DFT results

r2SCAN+U run on tetragonal lutetium tantalate (LuTaO4) [I4_1/a] finished: density = 9.81 g/cm³, energy above competing phases = 14 meV/atom [observed: LuTaO4 (phase not stated): density 9.75 g/cm³]
DFT (r2SCAN) run on rhombohedral Au2 C2 Ta2 W1 [R3m] finished: density = 16.61 g/cm³, energy above competing phases = 69 meV/atom, cohesive energy = 6.86 eV/atom, states at Fermi level = 0.30 per eV per atom